Calculated properties

When Na₅Pb₃Sb in P6₃/mcm, #193 is calculated with r²SCAN, the solar absorptance αs (flat surface) is 25 %, the −ε1/ε2 at 300 nm is 0.56, the 300 nm reflectivity is 46 %, the visible light transmittance of a film 10 nm thick is 35 %, the reflectance difference between polarizations at 300 nm is 22 points and the intermediate-to-maximum principal plasma frequency ratio is 0.68. We ran r2SCAN+rVV10 on PtPoI in P42/mmc and found that its solar absorptance αs (flat surface) is 50 %, its −ε1/ε2 at 633 nm is 0.00 and its 633 nm reflectivity is 54 %. When CaSb2 in P21/m is calculated with r2SCAN+rVV10, the solar absorptance αs (flat surface) is 46 %, the −ε1/ε2 at 633 nm is 0.00, the 633 nm reflectivity is 57 %, the visible light transmittance of a film 10 nm thick is 20 % and the reflectance difference between polarizations at 633 nm is 9 points. We ran r²SCAN on CuSiTh in P6₃/mmc, #194 and found that its solar absorptance αs (flat surface) is 49 %, its −ε1/ε2 at 633 nm is 0.00, its 633 nm reflectivity is 53 %, its reflectance difference between polarizations at 633 nm is 5 points and its intermediate-to-maximum principal plasma frequency ratio is 1. We ran r2SCAN+rVV10 on CaGaN in P4/nmm, #129 and found that its solar absorptance αs (flat surface) is 53 % and its VLT of a 20 nm film is 41 %. When Ge₃HgTe₄ in Pm3̄m, #221 is calculated with r2SCAN+rVV10, the solar absorptance αs (flat surface) is 24 %, the −ε1/ε2 at 633 nm is 0.71, the 633 nm reflectivity is 76 %, the visible light transmittance of a film 10 nm thick is 11 %, the reflectance difference between polarizations at 633 nm is 0 points and the imaginary part of the interband dielectric function averaged over 800–2500 nm is 84.0. We ran r2SCAN+rVV10 on trigonal barium disilicide and found that its solar absorptance αs (flat surface) is 58 %, its −ε1/ε2 at 1064 nm is 0.00, its 1064 nm reflectivity is 37 %, its visible light transmittance of a film 10 nm thick is 34 % and its reflectance difference between polarizations at 1064 nm is 10 points. We ran r²SCAN on FeB-type YPt in Pnma and found that its solar absorptance αs (flat surface) is 45 %, its −ε1/ε2 at 633 nm is 0.00, its 633 nm reflectivity is 42 %, its visible light transmittance of a film 10 nm thick is 33 %, its reflectance difference between polarizations at 633 nm is 10 points and its intermediate-to-maximum principal plasma frequency ratio is 0.94. When Ca₃CrN₃ in P6₃/m, #176 (wavelength: 633, thickness: 10) is calculated with r2SCAN+rVV10, the solar absorptance αs (flat surface) is 73 %, the VLT of a 10 nm film is 48 % and the hyperbolic bandwidth is 0.00 eV. We ran r²SCAN on AcAlI in P-3m1 and found that its solar absorptance αs (flat surface) is 65 %, its −ε1/ε2 at 633 nm is 0.00, its 633 nm reflectivity is 31 % and its visible light transmittance of a film 10 nm thick is 45 %. We ran r²SCAN on S₂SeZr₂ in C2/m, #12 and found that its solar absorptance αs (flat surface) is 56 % and its visible light transmittance of a film 200 nm thick is 0.0 %. When BaPdGe3 in I4mm is calculated with r²SCAN, the solar absorptance αs (flat surface) is 42 %, the −ε1/ε2 at 633 nm is 0.00, the 633 nm reflectivity is 49 %, the visible light transmittance of a film 10 nm thick is 27 %, the reflectance difference between polarizations at 633 nm is 13 points and the imaginary part of the interband dielectric function averaged over 800–2500 nm is 27.5. When MnP-type platinum monogermanide in Pnma, #62 is calculated with r²SCAN, the solar absorptance αs (flat surface) is 46 %, the −ε1/ε2 at 800 nm is 0.00, the 800 nm reflectivity is 49 %, the visible light transmittance of a film 10 nm thick is 21 % and the reflectance difference between polarizations at 800 nm is 11 points. When InY₂ in P6₃/mmc, #194 is calculated with r²SCAN, the solar absorptance αs (flat surface) is 50 %, the −ε1/ε2 at 633 nm is 0.00, the 633 nm reflectivity is 49 %, the visible light transmittance of a film 10 nm thick is 33 %, the reflectance difference between polarizations at 633 nm is 5 points and the imaginary part of the interband dielectric function averaged over 800–2500 nm is 23.7. We ran r²SCAN on CaIn₂Sn in I4/mmm, #139 and found that its solar absorptance αs (flat surface) is 24 %, its −ε1/ε2 at 532 nm is 0.99, its 532 nm reflectivity is 75 %, its visible light transmittance of a film 10 nm thick is 16 % and its reflectance difference between polarizations at 532 nm is 11 points. We ran r²SCAN on CuIr₂Te₄ in P2/m, #10 and found that its solar absorptance αs (flat surface) is 49 %, its visible light transmittance of a film 200 nm thick is 0.0 % and its intermediate-to-maximum principal plasma frequency ratio is 0.96. We ran r²SCAN on CuGeLi₂ in Fm3̄m, #225 and found that its solar absorptance αs (flat surface) is 29 %, its −ε1/ε2 at 633 nm is 0.34, its 633 nm reflectivity is 55 %, its visible light transmittance of a film 10 nm thick is 29 %, its reflectance difference between polarizations at 633 nm is 0 points and its intermediate-to-maximum principal plasma frequency ratio is 1. We ran r²SCAN on C₂HfSc₃ in R3̄m, #166 and found that its solar absorptance αs (flat surface) is 57 %, its −ε1/ε2 at 633 nm is 0.00, its 633 nm reflectivity is 46 %, its visible light transmittance of a film 10 nm thick is 35 %, its reflectance difference between polarizations at 633 nm is 2 points and its intermediate-to-maximum principal plasma frequency ratio is 1. We ran r²SCAN on CdMg₃ in I4/mmm, #139 and found that its solar absorptance αs (flat surface) is 11 %, its −ε1/ε2 at 300 nm is 5.56, its 300 nm reflectivity is 89 %, its visible light transmittance of a film 10 nm thick is 22 % and its reflectance difference between polarizations at 300 nm is 2 points. We ran r²SCAN on L12 InPt₃ in Pm3̄m, #221 and found that its solar absorptance αs (flat surface) is 38 %, its −ε1/ε2 at 633 nm is 0.00, its 633 nm reflectivity is 64 %, its visible light transmittance of a film 10 nm thick is 12 %, its reflectance difference between polarizations at 633 nm is 0 points and its imaginary part of the interband dielectric function averaged over 800–2500 nm is 26.8. When Au₅Ca₃P₄ in R3̄m, #166 is calculated with r2SCAN+rVV10, the solar absorptance αs (flat surface) is 60 %, the −ε1/ε2 at 633 nm is 0.00 and the 633 nm reflectivity is 40 %. We ran r²SCAN on CaPdBN in P4/nmm and found that its solar absorptance αs (flat surface) is 61 %, its −ε1/ε2 at 532 nm is 0.00, its 532 nm reflectivity is 30 %, its visible light transmittance of a film 10 nm thick is 52 %, its reflectance difference between polarizations at 532 nm is 14 points and its intermediate-to-maximum principal plasma frequency ratio is 1. When niobium mononitride (NbN) in Fm3̄m, #225 is calculated with r²SCAN, the solar absorptance αs (flat surface) is 10 % and the visible light transmittance of a film 200 nm thick is 0.0 %. We ran r2SCAN+rVV10 on palladium ditelluride (PdTe₂) in P3̄m1, #164 and found that its solar absorptance αs (flat surface) is 25 %, its −ε1/ε2 at 633 nm is 1.05, its 633 nm reflectivity is 78 %, its visible light transmittance of a film 10 nm thick is 21 % and its reflectance difference between polarizations at 633 nm is 6 points. When NNb₂S₂ in P3̄m1, #164 is calculated with r2SCAN+rVV10, the solar absorptance αs (flat surface) is 54 %, the −ε1/ε2 at 633 nm is 0.00 and the 633 nm reflectivity is 42 %. When AuLi₂Na₂ in P4/nmm, #129 is calculated with r²SCAN, the solar absorptance αs (flat surface) is 14 %, the −ε1/ε2 at 555 nm is 3.97, the 555 nm reflectivity is 88 %, the visible light transmittance of a film 10 nm thick is 64 % and the reflectance difference between polarizations at 555 nm is 3 points. When Li3Hg in Fm-3m is calculated with r²SCAN, the solar absorptance αs (flat surface) is 14 %, the −ε1/ε2 at 555 nm is 4.90, the 555 nm reflectivity is 90 %, the visible light transmittance of a film 10 nm thick is 57 %, the reflectance difference between polarizations at 555 nm is 0 points and the intermediate-to-maximum principal plasma frequency ratio is 1. We ran r²SCAN on Al₃InY₂ in P6₃/mmc, #194 and found that its solar absorptance αs (flat surface) is 42 %, its −ε1/ε2 at 250 nm is 0.90, its 250 nm reflectivity is 63 % and its reflectance difference between polarizations at 250 nm is 3 points. When Li₅Pt₃Sb₃ in R3m, #160 is calculated with r²SCAN, the solar absorptance αs (flat surface) is 34 %, the −ε1/ε2 at 633 nm is 0.95, the 633 nm reflectivity is 64 %, the visible light transmittance of a film 10 nm thick is 49 %, the reflectance difference between polarizations at 633 nm is 20 points and the intermediate-to-maximum principal plasma frequency ratio is 1. We ran r²SCAN on Li2PdSn2 in I41/amd and found that its solar absorptance αs (flat surface) is 32 %, its −ε1/ε2 at 633 nm is 1.18, its 633 nm reflectivity is 67 %, its visible light transmittance of a film 10 nm thick is 56 %, its reflectance difference between polarizations at 633 nm is 13 points and its intermediate-to-maximum principal plasma frequency ratio is 1. When ScAl2 in P63/mmc is calculated with r²SCAN, the solar absorptance αs (flat surface) is 40 %, the −ε1/ε2 at 250 nm is 0.49, the 250 nm reflectivity is 55 % and the reflectance difference between polarizations at 250 nm is 1 points. When AuNTi₂ in P6₃/mmc, #194 is calculated with r2SCAN+rVV10, the solar absorptance αs (flat surface) is 41 %, the −ε1/ε2 at 633 nm is 0.00, the 633 nm reflectivity is 50 %, the visible light transmittance of a film 10 nm thick is 23 %, the reflectance difference between polarizations at 633 nm is 8 points and the imaginary part of the interband dielectric function averaged over 800–2500 nm is 48.0.